{"formula": "ScxHf1−xRu (x = 0.733)", "sg": "Pm-3m, cubic", "case": "disordered solid solution", "xc": "r²SCAN", "average scandium–ruthenium nearest-neighbour (NN) separation [Å]": 2.78, "average hafnium–ruthenium nearest-neighbour (NN) separation [Å]": 2.76}